formula & symmetry & system & theory & remark & result & expt. \\
\hline
magnesium nickel silicide Mg2Ni3Si & #166 & - & revTPSS & doubtful: it includes the strain energy of another functional's geometry & formation energy per atom -0.46 eV atom⁻¹ & - \\
lanthanum aluminum indium telluride LaAl2In3Te6 & #8 & - & optB86b-vdW & - & calculated E_gap 0.00 eV & - \\
Nb-Ta-W compound Nb4TaW & #10 & - & GGA-PBEsol & - & ρ_calc 11.89 g/cm^3; mean nearest-neighbour distance 2.798 Å; avg. distance from W to its 8 NNs 2.802 Å; avg. distance from Ta to its 8 NNs 2.802 Å & - \\
hafnium molybdenum germanide HfMoGe4 & #12 & - & r²SCAN & - & V/N 16.4 Å^3/atom & - \\
ZrNbWPd & Immm & +2% uniaxial strain along [010] & HSE & without LO-TO splitting & top zone-centre optical mode 245 1/cm & - \\
Sn6S5Te & #12 & - & GGA-PBEsol & - & lowest optical-branch frequency at the BZ center (negative for an imaginary mode) -42.68 1/cm & - \\
Cu & - & - & GGA-PBEsol & - & bulk elastic modulus 165 GPa & bulk modulus = 138 GPa (293 K) \\
cobalt tin germanide Co2SnGe2 & #164 & - & PET-OMat-S (machine-learned potential) & - & V/N 15.7 Å^3/atom & - \\